DFT results

We ran r2SCAN meta-GGA on tetragonal HfAg3 [P4/nmm, tetragonal] and found that its root-mean-square Fermi velocity is 6.90 10⁵ m/s, its plasma frequency along a is 5.22 eV, its plasma frequency along b is 5.22 eV and its plasma frequency along c is 4.67 eV. We ran G0W0 from r²SCAN on shandite-type Ni3In2S2 and found that its lifetime of electrons at 2 eV by G0W0 is 5.2 fs, its inelastic mean free path of electrons at 2 eV by G0W0 is 2.9 nm, its inelastic mean free path of electrons at 5 eV by G0W0 is 1.17 nm, its lifetime of holes at 2 eV by G0W0 is 3.4 fs and its inelastic mean free path of holes at 2 eV by G0W0 is 0.3 nm. We ran r2SCAN meta-GGA on the (110) surface of Mn2Sc2O7 [Fd-3m] and found that its surface energy is 1.51 J/m2. We ran r²SCAN+rVV10 with the gap of HSE06, with independent particles on USe2Br2 [P-1] and found that its film's extinction coefficient k at 193 nm is 0.85 and its film's refractive index n at 193 nm is 2.54. We ran r2SCAN meta-GGA on pyrochlore Lu2Ti2O7 [Fd-3m] (remark: without LO-TO splitting) and found that its top optical phonon is 802 cm-1. When Heusler Co2FeGe [Fm-3m] is calculated with r2SCAN meta-GGA, the density is 8.83 g/cm³, the energy above competing phases is -23 meV/atom and the cohesive energy is 4.69 eV/atom. We ran r2SCAN meta-GGA on trigonal hafnium oxide [P-3m1, trigonal] and found that its calculated least direct gap is 5.50 eV. Experimentally, HfO2 (phase not stated) has a smallest direct gap of 5.9 eV. We ran r²SCAN+rVV10 with independent particles and HSE06's gap, where absorption reaches 1 per μm on rhombohedral tricalcium aluminate [R-3, rhombohedral] (remark: by direct transitions alone, 0.41 eV above the indirect gap) and found that its photon energy at which absorption reaches 1 per μm is 5.33 eV. When 1T-iridium ditelluride is calculated with r2SCAN meta-GGA, the root-mean-square Fermi velocity is 6.48 10⁵ m/s, the plasma frequency along a is 5.49 eV, the plasma frequency along b is 5.49 eV, the plasma frequency along c is 4.04 eV and the mean plasma frequency within the layers in r2SCAN is 5.49 eV. When the (201) surface of Cd3SiO5 [P4/nmm] is calculated with r2SCAN meta-GGA, the surface energy is 1.07 J/m2. We ran r2SCAN meta-GGA on Sc3Rh2Ge3 [Cmcm] and found that its net moment is 0.00 μB/atom. When hexagonal LiBeSb [P63mc, hexagonal] is calculated with HSE06 hybrid DFT, the calculated band gap is 1.33 eV.